| Formula | Symmetry | Functional | Remark | Result |
|---|---|---|---|---|
| orthorhombic Ca4TiSiO8 | Cmmm | r2SCAN | doubtful | mh* (harmonic average over directions) 1.394 m₀ |
| monoclinic ordered Cs1.5Rb1.5AuBr2 | C2/m | MS2 | - | mh* (harmonic average over directions) 1.802 m₀ |
| triclinic ordered Al0.5In1.5SSe2 | P1 | PBEsol | - | mh* (harmonic average over directions) 0.473 m₀; isotropic shear modulus μ (Hill approximation) 14.67 GPa; E_Hill 36.65 GPa; Γ-point frequency of the computational cell's topmost phonon branch 468.4 cm-1; enthalpy of mixing ΔH_mix from the Cc end members Al2SSe2 and In2SSe2 2.640 meV/atom; Poisson's ratio (Hill) 0.249 |
| Cd6MgS7 | R3m | PBEsol | - | mh* (harmonic average over directions) 0.365 m₀; isotropic shear modulus μ (Hill approximation) 17.66 GPa; E_Hill 48.30 GPa; elastic modulus C11 90.47 GPa; elastic modulus C12 48.92 GPa |
| rhombohedral KRb2TlCl6 | R-3 | r2SCAN+SOC | - | mh* (harmonic average over directions) 2.528 m₀ |
| SrPbCl4 | P4/mmm | rSCAN | - | mh* (harmonic average over directions) 1.333 m₀ |
| cubic rubidium orthovanadate (Rb3VO4) | P-43m | PBEsol | doubtful | mh* (harmonic average over directions) 2.294 m₀ |
| orthorhombic Au2SiS3 | Cmc21 | r2SCAN+D3(BJ) | - | mh* (harmonic average over directions) 0.620 m₀ |
| triclinic Na2HgSnSeS3 | P1 | PBEsol | - | mh* (harmonic average over directions) 0.585 m₀; isotropic shear modulus μ (Hill approximation) 7.20 GPa; E_Hill 19.87 GPa; Γ-point frequency of the computational cell's topmost phonon branch 335.0 cm-1; enthalpy of mixing ΔH_mix from the I-4 end members Na2HgSnSe4 and Na2HgSnS4 0.595 meV/atom; Poisson's ratio (Hill) 0.380 |
| monoclinic KRb2InF4 | Pm | r2SCAN | - | mh* (harmonic average over directions) 1.477 m₀ |
| tetragonal PbHg3S4 | I-42m | WC | - | mh* (harmonic average over directions) 1.274 m₀ |
| In2AlGaSe4 | C2 | vdW-DF2 | - | mh* (harmonic average over directions) 0.973 m₀ |
| triclinic ZnTlAlSe3Te | P1 | PBEsol | - | mh* (harmonic average over directions) 0.121 m₀; isotropic shear modulus μ (Hill approximation) 17.76 GPa; E_Hill 45.63 GPa; Poisson's ratio (Hill) 0.285; polycrystalline longitudinal elastic wave velocity vl 3.184 km/s |
| monoclinic ordered KYSe0.5S1.5 | Cm | r2SCAN | - | mh* (harmonic average over directions) 0.594 m₀; Γ-point frequency of the computational cell's topmost phonon branch 267.9 cm-1; enthalpy of mixing ΔH_mix from the P-3m1 end members KYS2 and KYSe2 4.537 meV/atom |
| monoclinic ordered BeSnP1.5As0.5 | C2 | LDA | - | mh* (harmonic average over directions) 0.204 m₀ |
| triclinic ordered BeAs0.5P3.5 | P1 | r2SCAN | - | mh* (harmonic average over directions) 1.071 m₀; isotropic shear modulus μ (Hill approximation) 43.48 GPa; E_Hill 105.0 GPa; Poisson's ratio (Hill) 0.207; polycrystalline longitudinal elastic wave velocity vl 6.377 km/s |
| monoclinic LuSbBr6 | C2 | rVV10 | - | mh* (harmonic average over directions) 1.512 m₀; isotropic shear modulus μ (Hill approximation) 7.03 GPa; E_Hill 18.12 GPa; Poisson's ratio (Hill) 0.290 |
| In2AlGaSe6 | P1 | PBEsol | - | mh* (harmonic average over directions) 0.299 m₀; isotropic shear modulus μ (Hill approximation) 16.12 GPa; E_Hill 40.75 GPa; Γ-point frequency of the computational cell's topmost phonon branch 382.2 cm-1; enthalpy of mixing ΔH_mix from the Cc end members InGaSe3 and InAlSe3 0.394 meV/atom; Poisson's ratio (Hill) 0.264 |
| Lu3InO4F4 | P1 | r2SCAN | doubtful | mh* (harmonic average over directions) 1.844 m₀ |
| monoclinic LaAlSeS | Pm | mBEEF | doubtful | mh* (harmonic average over directions) 1.167 m₀ |
| trigonal ordered Sc0.5In0.5N | P3m1 | r2SCAN | doubtful | mh* (harmonic average over directions) 0.572 m₀ |
| monoclinic germylrubidium (RbGeH3) | P21/m | r2SCAN | - | mh* (harmonic average over directions) 1.109 m₀; Γ-point frequency of the computational cell's topmost phonon branch 1799 cm-1 |
| monoclinic ordered Cs0.5Rb0.5GeF3 | Pm | PBEsol | doubtful | mh* (harmonic average over directions) 1.569 m₀ |
| Ba2SrIn2O6 | C2/m | PBEsol | doubtful | mh* (harmonic average over directions) 2.216 m₀ |
| CsLiOsO4 | I-4 | r2SCAN | doubtful | mh* (harmonic average over directions) 8.454 m₀ |
| rhombohedral scandium(III) selenide (Sc2Se3) | R-3c | PBEsol | - | mh* (harmonic average over directions) 0.272 m₀; isotropic shear modulus μ (Hill approximation) 29.61 GPa; E_Hill 78.01 GPa; elastic modulus C11 102.5 GPa; elastic modulus C12 52.01 GPa |
| orthorhombic ordered Ta0.5Nb0.5VO5 | Amm2 | r2SCAN | - | mh* (harmonic average over directions) 1.669 m₀ |
| LaYIn2O6 | Pmn21 | PBEsol | - | mh* (harmonic average over directions) 1.103 m₀; isotropic shear modulus μ (Hill approximation) 58.99 GPa; E_Hill 157.2 GPa; Γ-point frequency of the computational cell's topmost phonon branch 598.7 cm-1; enthalpy of mixing ΔH_mix from the Pnma end members LaInO3 and YInO3 2.820 meV/atom; Poisson's ratio (Hill) 0.332 |
| cubic Ca4TeO3 | Pm-3m | MS1 | - | mh* (harmonic average over directions) 0.591 m₀ |
| monoclinic TlVBr6 | C2/m | vdW-DF-cx | - | mh* (harmonic average over directions) 0.759 m₀ |
| rhombohedral FrRb2Ag3Sb2 | R-3m | r2SCAN | - | mh* (harmonic average over directions) 0.641 m₀ |
| orthorhombic ordered In0.2Ga0.2Al0.6N | Imm2 | PBEsol | doubtful | mh* (harmonic average over directions) 0.640 m₀ |